* a Si dangling bond (backed by two C and one N) near the interface of nitrided SiO2 on 4H-SiC(11-20), 0.6 Å into the 4H-SiC from interface 2, total charge +1, reaction: Si-H + H in a bond of the channel → bare Si + H2: DFT (r2SCAN) (remark: one path at one site in one model; the bonds that change differ from those named; the same calculation in HSE06 missed its lab check) energy of the initial state relative to the neutral dangling bond alone, H2 in the gas and a hole at the valence edge of 4H-SiC -1.03 eV, energy of the transition state relative to the neutral dangling bond alone, H2 in the gas and a hole at the valence edge of 4H-SiC -0.10 eV, energy of the final state relative to the neutral dangling bond alone, H2 in the gas and a hole at the valence edge of 4H-SiC -1.12 eV
* silicon dangling bond back-bonded to three carbon atoms near the interface of Al2O3 with the (0001) face of 4H-SiC, 0.9 Å into the 4H-SiC from interface 1, the Si face, (0001), of 4H-SiC against Al2O3, total charge +1, reaction: among the atoms of Si-H + H in a bond of the channel, a step that breaks C-H, Si-H and Al-O and forms O-H: HISS (remark: one path at one site in one model; an end point may not be fully relaxed; not checked against measurements) energy of the initial state relative to the neutral dangling bond alone, H2 in the gas and a hole at the valence edge of 4H-SiC -1.53 eV